First-principles data

We ran r2SCAN on the Σ = 3 (111) symmetric tilt boundary about [1-10] in bcc tungsten decorated with interstitial oxygen (GB coverage: 1 O/(0.17 nm²), loading: tension along the GB normal, T: 0 K, lateral lattice: fixed, bicrystal: 30 sites, min. width: 4.5 Å, GB spacing: 14 Å, strain reference: clean bicrystal length) (remark: not fully relaxed) and found that its radius of the largest void, to the nearest nucleus (at 12% strain) is 2.6 Å and its largest lateral slip between neighbouring atoms (at 12% strain) is 1.5 Å.
We ran r2SCAN on the (0001) twin boundary in WC-type TaN (uniaxially strained along the GB normal at 0 K with no lateral relaxation, 16-site bicrystal, minimum width 2.9 Å, GB spacing 11 Å, kinetic-energy cutoff 520 eV, strain from the length of the clean bicrystal) (remark: not fully relaxed) and found that its radius of the largest void, to the nearest nucleus (at 21% strain) is 2.3 Å and its largest lateral slip between neighbouring atoms (at 21% strain) is 0.1 Å.